First-principles data

a-In–Ga–Zn–O with cation ratio In:Ga:Zn = 3:2:1, O atom (bonded to 2 In and 1 Ga; 3.37 Å from the defect) at an O vacancy holding two H (charge 0; as two H on metals; the missing O was bonded to 1 In, 1 Ga and 1 Zn; nearest metals Ga at 1.8 Å, Zn at 1.9 Å, In at 2.2 Å, Ga at 3.2 Å and Ga at 3.5 Å) / HSE06 on r2SCAN geometries (remark: such values missed their lab check; a learned potential made the glass) / quadrupole coupling C_Q of ¹⁷O: 4.81 MHz
amorphous In-Ga oxide (In:Ga = 2:1), O atom (bonded to 3 In; 2.93 Å from the defect) at an O vacancy holding one H (charge +1; as H on metal; the missing O was bonded to 1 In and 2 Ga; nearest metals Ga at 1.9 Å, Ga at 2.5 Å, In at 2.6 Å, In at 2.9 Å and Ga at 3.6 Å) / HSE06 on r2SCAN geometries (remark: such values missed their lab check; a learned potential made the glass) / quadrupole coupling C_Q of ¹⁷O: 5.55 MHz
a-In–Ga–Zn–O with cation ratio In:Ga:Zn = 1:4:1, O atom (bonded to 3 Ga; 2.71 Å from the defect) at interstitial H (charge -1; as H on metal; nearest metals Ga at 1.7 Å, Ga at 1.8 Å, Ga at 2.7 Å, Ga at 2.9 Å and Zn at 3.2 Å) / r2SCAN (remark: such values missed their lab check; a learned potential made the glass; usually not the lowest form at this charge) / quadrupole coupling C_Q of ¹⁷O: 5.74 MHz / field-gradient asymmetry η: 0.12
amorphous Ga-Zn oxide (Ga:Zn = 2:1), O atom (bonded to 3 Ga; 3.45 Å from the defect) at an O vacancy (charge +2; the missing O was bonded to 2 Ga and 1 Zn; nearest metals Ga at 1.8 Å, Zn at 2.3 Å, Ga at 2.4 Å, Ga at 3.1 Å and Ga at 3.1 Å) / r2SCAN (remark: such values missed their lab check; a learned potential made the glass) / quadrupole coupling C_Q of ¹⁷O: 5.54 MHz / field-gradient asymmetry η: 0.45
amorphous In-Ga oxide (In:Ga = 1:5), O atom (bonded to 1 In and 2 Ga; 3.07 Å from the defect) at an O vacancy with two H 4.2 and 7.2 Å away (charge +2; as one H on metal and a hydroxyl; the missing O was bonded to 3 Ga; the metals nearest to the vacant site are Ga at 1.9 Å, Ga at 2.2 Å, Ga at 2.3 Å, Ga at 3.0 Å and Ga at 3.0 Å) / LAK on r2SCAN geometries (remark: such values missed their lab check; a learned potential made the glass) / quadrupole coupling C_Q of ¹⁷O: 5.12 MHz
amorphous Ga-Zn mixed oxide with a molar Ga-to-Zn ratio of 1:2, O atom (bonded to 1 Ga and 2 Zn; 3.54 Å from the defect) at interstitial H (charge -1; as a hydroxyl; nearest metals Ga at 2.4 Å, Ga at 2.6 Å, Zn at 2.6 Å, Zn at 2.8 Å and Zn at 3.0 Å) / HSE06 on r2SCAN geometries (remark: such values missed their lab check; a learned potential made the glass; metals trap two of the electrons, and in HSE06 such forms are almost never as stable as charge +1) / quadrupole coupling C_Q of ¹⁷O: 4.68 MHz
amorphous Ga-Zn mixed oxide with a molar Ga-to-Zn ratio of 1:1, O atom (bonded to 2 Ga and 1 Zn; 3.42 Å from the defect) at an O vacancy holding one H (charge -1; as H on metal; the missing O was bonded to 1 Ga and 2 Zn; nearest metals Zn at 1.5 Å, Zn at 2.1 Å, Ga at 2.7 Å, Ga at 2.9 Å and Ga at 3.4 Å) / HSE06 on r2SCAN geometries (remark: such values missed their lab check; a learned potential made the glass; metals trap two of the electrons) / quadrupole coupling C_Q of ¹⁷O: 5.01 MHz